Simulation summary

With GFN1-xTB (tight binding), we obtain for ordered PtS0.5Se1.5 in P2_1/m (remark: doubtful: it relaxed to a cell whose proportions differ from the given one's by over 8%) a mean atomic volume of 19.2 Å³ per atom.
With PBEsol, we obtain for beta-Ge3N4 in P63/m (-2.4% biaxial strain in the (0001) plane) a lowest zone-center optical phonon frequency (negative if imaginary) of 98.32 1/cm and an average electronic part of the relative permittivity of 5.093.